Computed values

| formula | method | remark | d(F–Si) at the transition state for the bond being cleaved [Å] | ν‡ (magnitude of the imaginary frequency, fixed slab) [cm-1] | net adsorbate charge at the transition state from Bader analysis [e] | ΔZPE‡ (forward) [eV] |
|---|---|---|---|---|---|---|
| the reaction SiCl2F* → SiCl2* + F* on Ni/Si-terminated NiSi(111) | rev-vdW-DF2 | - | 2.04 | 112 | -0.54 | -0.04 |
| the reaction SiClF* → SiCl* + F* on Si-terminated NbSi2(10-12) | rev-vdW-DF2 | the surface itself rearranges | 2.24 | 162 | -0.74 | -0.03 |